Simulation summary

- WS2, two-dimensional (2D) nanosheet, two layers, parallel, S over W: LDA (remark: doubtful) VBM depth below vacuum 5.20 eV
- WSe2, two-dimensional (2D) nanosheet, two layers, turned 180°, Se over W: rev-vdW-DF2 VBM depth below vacuum 5.25 eV
- CaCl2, two-dimensional (2D) nanosheet, two layers, parallel, Cl over a deeper Cl: PBE+D3(BJ) VBM depth below vacuum 8.04 eV
- PtS2, two-dimensional (2D) nanosheet, two layers, turned 180°, S over a deeper S: r2SCAN+D3(BJ)+SOC (remark: doubtful) VBM depth below vacuum 6.04 eV
- Bi2Se3, two-dimensional (2D) nanosheet, two layers, parallel, Se over a deeper Se: PBE+D4 VBM depth below vacuum 5.57 eV
- WSSe, two-dimensional (2D) nanosheet, two layers, turned 180°, S over a hollow: LDA (remark: doubtful) VBM depth below vacuum 4.69 eV
- SnSSe, two-dimensional (2D) nanosheet, two layers, parallel, Se over Sn: PBE0@PBE (remark: doubtful) VBM depth below vacuum 7.26 eV
- Sb2Se2Te, two-dimensional (2D) nanosheet, two layers, turned 180°, Se over Sb: PBE+D3(BJ) (remark: doubtful) VBM depth below vacuum 4.57 eV
- CdBr2, two-dimensional (2D) nanosheet, two layers, turned 180°, Br over Br: rev-vdW-DF2 VBM depth below vacuum 7.35 eV
- SnS2, two-dimensional (2D) nanosheet, two layers, turned 180°, S over Sn: PBE+D3(BJ) VBM depth below vacuum 6.74 eV
- AsSbSe2Te, two-dimensional (2D) nanosheet, two layers, turned 180°, Se over As: HSE06@PBE (remark: doubtful) VBM depth below vacuum 5.36 eV
- WSeTe, two-dimensional (2D) nanosheet, two layers, parallel, Se over W: PBE+D3(BJ) (remark: doubtful) VBM depth below vacuum 4.10 eV
- InGaSTe, two-dimensional (2D) nanosheet, two layers, turned 180°, S over a hollow: PBE+D3(BJ) (remark: doubtful) VBM depth below vacuum 4.67 eV
- MoTe2, two-dimensional (2D) nanosheet, two layers, turned 180°, Te over a hollow: LDA VBM depth below vacuum 5.11 eV
- HfSe2, sheet, two layers, turned 180°, Se over Se: r2SCAN VBM depth below vacuum 5.79 eV
- InSe, sheet, two layers, turned 180°, Se over Se: r2SCAN+rVV10 VBM depth below vacuum 6.05 eV
- PbBi2Te4, two-dimensional (2D) nanosheet: LDA VBM depth below vacuum 5.61 eV
- GeBiSbTe4, two-dimensional (2D) nanosheet: LDA (remark: doubtful) VBM depth below vacuum 5.42 eV
- CdInAlS4, sheet, two layers, turned 180°, S over a deeper S: HSE06@PBE (remark: doubtful) VBM depth below vacuum 5.75 eV
- MoSSe, two-dimensional (2D) nanosheet: r2SCAN (remark: doubtful) VBM depth below vacuum 6.22 eV
- InTe, two-dimensional (2D) nanosheet, two layers, parallel, Te over a hollow: HSE06 (remark: doubtful) VBM depth below vacuum 5.31 eV
- InS, two-dimensional (2D) nanosheet, two layers, turned 180°, S over S: r2SCAN+D3(BJ) VBM depth below vacuum 6.47 eV
- SnSe2, two-dimensional (2D) nanosheet, two layers, parallel, Se over a deeper Se: HSE06@PBE VBM depth below vacuum 6.42 eV
- BiSbS3, two-dimensional (2D) nanosheet: LDA VBM depth below vacuum 6.15 eV
- BiSbSe3, sheet, two layers, turned 180°, Se over Se: PBEsol+D3 (remark: doubtful) VBM depth below vacuum 5.57 eV
- InGaS2, two-dimensional (2D) nanosheet, two layers, turned 180°, S over S: LDA (remark: doubtful) VBM depth below vacuum 5.91 eV
- ZrSSe, two-dimensional (2D) nanosheet, two layers, turned 180°, S over Se: r2SCAN+rVV10 (remark: doubtful) VBM depth below vacuum 6.27 eV
- VPO3, sheet, two layers, turned 180°, O over O: r2SCAN+rVV10 (remark: doubtful: the cells may be in different spin or electronic states, so their differences needn't come from the stated change) VBM depth below vacuum 5.06 eV
- PbSb2Te4, two-dimensional (2D) nanosheet, two layers, parallel, Te over a deeper Te: rev-vdW-DF2 VBM depth below vacuum 4.95 eV
- In2SeS, two-dimensional (2D) nanosheet, two layers, parallel, S over Se: PBEsol+D3(BJ) (remark: doubtful) VBM depth below vacuum 5.72 eV
- GaS, sheet: PBE+D3(BJ) VBM depth below vacuum 6.31 eV
- MoS2, two-dimensional (2D) nanosheet, two layers, parallel, S over S: LDA VBM depth below vacuum 5.77 eV